clean Mo(110) surface, band of the antisymmetric Mo-N stretch of NH bonded to two Mo and N (mixed with the skeletal bend at NH bonded to two Mo and N; Mo-N stretch of NH2 bonded to Mo and N; one mode per cell) at the reacting site after the step N2H4 → NHNH2* + H* (N2H4 dissociates at a bond to H), cell area 1.1 nm²; r2SCAN+rVV10 (remark: the product may have lower forms); average length of the stretching bonds 2.199 Å; Cartesian spring constant between the bonded atoms along the internuclear axis 6.0 eV/Å²; band composition (share of the assigned motion) 39 %
reaction intermediate of HfI4 + TiCl4 → HfClI3 + TiCl3I (ligand exchange, gas phase), 2S+1 = 1, both reactant-side and product-side bonds present; ωB97X-D3(BJ); d(Ti–I) for the bond formed by the reaction 2.70 Å; MBO of the Ti–I bond that forms in the reaction 0.81